DFT results

We ran r2SCAN meta-GGA on layered hexagonal AlN alloyed with Ga and Y (12.5% and 12.5% of the cation sublattice, respectively), flat layers imposed (σ = 0, single SQS configuration, Al36Ga6Y6N48) (remark: not checked against measurements) and found that its energy relative to the wurtzite phase is 253.0 meV per formula unit. When the Ti_Hf–P_Si complex in hafnon (hafnium(IV) silicate) (charge +1, atom: Ti with 8 O at 2.01 to 2.43 Å, part of the defect) is calculated with r2SCAN meta-GGA, the Bader charge of Ti (ground state) is 2.40 e. When the band of the antisymmetric Mo-Cl stretch of Cl bonded to Mo (one mode per cell) at the reacting site after the step O-MoCl4* + AlMe3 → O-MoMeCl3* + AlMe2Cl (earlier: MoCl5 binds at O-H and loses Cl as HCl) on low-cristobalite SiO2(101) (single-silanol coverage: 4.9 nm⁻²) (in-plane cell area of 1.6 nm²) is calculated with r²SCAN+rVV10 (remark: not checked against measurements; the product may have lower forms; less sure, as it couples to atoms that were held), the infrared intensity (per cell, field normal to the surface) is 2.8 km/mol. We ran r²SCAN-D4//ωB97X-D3(BJ) on the gas-phase reaction of RhCl(CO)2 with HF giving the oxidative-addition product RhHClF(CO)2 (remark: the same calculation in ωB97M-V missed its lab check on transition metals' reaction enthalpies) and found that its reaction enthalpy at 298 K is 1.3 kJ/mol. We ran ωB97X-D3(BJ) on CpNiNO + N2H4 → Ni(NH2NH)(NO) + CpH (gas phase) (remark: spin-contaminated) and found that its Ni-N distance (new bond in the first product) is 1.79 Å, its Ni-N Mayer bond order (new bond in the first product) is 1.12 and its Hirshfeld charge on the Ni in the first product is 0.23 e. We ran r²SCAN+rVV10 on a surface N atom (bonded to 3 Si; 2.0 Å below the adsorbate-free surface's top heavy atom; one of 2 alike) beside reacted SiCl4 (split into Cl2Si (on N) and 2 × Cl (on Si)) on bare β-Si3N4 (10-10) surface (adsorption density 0.76 nm⁻²) (remark: other products may be lower) and found that its shortest bond length N-Si is 1.73 Å and its longest bond length N-Si is 1.79 Å. We ran DD-r²SCAN on the V_O–W_Hf complex in monoclinic hafnium(IV) oxide (3-fold Hf-coordinated O site, mean distance 2.08 Å, total magnetic moment 1 μB for q = +3 and 2 μB for q = +2) (remark: the spin is unsure; the pair isn't bound at some charges; such values missed their lab check) and found that its relaxation energy (charge +3, from the geometry of charge +2) is 1.10 eV, its Huang Rhys factor (charge +3, from the geometry of charge +2) is 24, its effective phonon energy (charge +3, along the +3/+2 configuration coordinate) is 39 meV, its relaxation energy (charge +2, from the geometry of charge +3) is 1.10 eV, its Huang Rhys factor (charge +2, from the geometry of charge +3) is 25 and its effective phonon energy (charge +2, along the +3/+2 configuration coordinate) is 38 meV. We ran optB88-vdW//rev-vdW-DF2 on CCCH(O)O adsorbed on Ir(100) (remark: the same calculation in rev-vdW-DF2 missed its lab check) and found that its formation energy (against CH4(g), H2O(g) and H2(g)) is 4.77 eV. We ran r²SCAN-D4//ωB97X-D3(BJ) on the product complex of the gas-phase protolysis Rh(EtCp)(chd) + N2H4 → Rh(NH2NH)(chd) + EtCpH (singlet; EtCpH: 1-ethylcyclopentadiene, chd: 1,3-cyclohexadiene) (remark: not checked against measurements) and found that its enthalpy at 298 K relative to the separated reactants is 71.5 kJ/mol. When an isolated [10-10] wire in vacuum, 0.97 nm in diameter, of hexagonal NbSi2 (niobium disilicide) in P6222 (42-atom Nb14Si28 repeat unit, axial transport at 300 K) is calculated with PBEsol + non-self-consistent spin-orbit coupling on rescaled r²SCAN geometries (remark: not checked against measurements), the ballistic conductance (Fermi level shifted by -0.2 eV) is 2.65 G₀, the ballistic conductance (Fermi level shifted by -0.1 eV) is 2.53 G₀, the ballistic conductance (Fermi level shifted by +0.1 eV) is 2.72 G₀ and the ballistic conductance (Fermi level shifted by +0.2 eV) is 2.88 G₀. We ran r²SCAN+rVV10 on the removal of one surface atom as GeO(g) on Ge(100)-(2×1):Cl (one Cl per dimer atom) with 0.8 O per nm² adsorbed (surface area of 1.28 nm² per cell) (remark: not checked against measurements; a rebuilt layer, which a real surface needn't reach; an upper bound) and found that its removal energy (at the easiest site found, with any ligands taken from the surface) is 3.87 eV. We ran LAK on r²SCAN geometries on anatase TiO2 (I41/amd) with W/(W+Ti) = 6.25% (1.8×10²¹ cm⁻³) (periodic dopants in charge state q = 0, undoped lattice parameters from r2SCAN, w/o SOC) (remark: not checked against measurements) and found that its Fermi level above the conduction band edge (undoped host with as many electrons in jellium) is 0.604 eV. We ran RPBE on r²SCAN geometries on vacancy-mediated migration of Zr in hexagonal VN (vanadium(III) nitride) in P-6m2 (substituting for V, as a complex with a vacant V site) (remark: not checked against measurements; a structure wasn't relaxed in its final electronic state; activation energies built on it missed their lab check) and found that its migration barrier (within the (001) plane) is 2.71 eV, its upper bound on the migration barrier (in all three dimensions) is 2.81 eV and its top of the highest hop in which the guest moves (above the lowest guest-vacancy pair) is 1.91 eV. We ran harmonic transition-state theory on RPBE//rev-vdW-DF2 on the reaction H2* → 2 H* on Mo(321) precovered with 2.4 (Cp) per nm² (1.67 nm² cell) (remark: the layer has a lower arrangement that the search missed) and found that its log10 of the forward rate constant in s⁻¹ (200 °C) is 11.7, its log10 of the forward rate constant in s⁻¹ (300 °C) is 11.9, its log10 of the forward rate constant in s⁻¹ (400 °C) is 12.1, its log10 of the backward rate constant in s⁻¹ (300 °C, per site at unit coverages) is 5.1 and its log10 of the reaction probability per collision from the gas (300 °C, if the layer doesn't block it) is -1.2. We ran HSE06 hybrid DFT on a near-interface interstitial H atom in the pseudomorphic Al0.5Ga0.5N-on-GaN(0001) stack (interface 1: Ga-face GaN(0001)/Al0.5Ga0.5N, 5.3 Å into GaN, coordination: 1 N (q = +1), 3 Ga (q = -1)) (remark: one site in one model; its depth differs with its charge; this method missed its lab check) and found that its transition level above valence band of Al0.5Ga0.5N (+1/-1) is 3.37 eV. When an O atom (bonded to 2 In and 3 Zn; 2.79 Å from the defect) at an O vacancy with one H 2.4 Å away (charge -1; as H on metal; the missing O was bonded to 1 In and 2 Zn; the metals nearest to the vacant site are Zn at 1.5 Å, Zn at 1.6 Å, In at 2.4 Å, Zn at 2.8 Å and Zn at 2.9 Å) in amorphous 5:1:6 indium-gallium-zinc oxide is calculated with LAK on r²SCAN geometries (remark: such values missed their lab check; a learned potential made the glass; it may ionize in a larger cell; metals trap two of the electrons, and in HSE06 such forms are almost never as stable as charge +1), the quadrupole coupling C_Q of ¹⁷O is 3.62 MHz.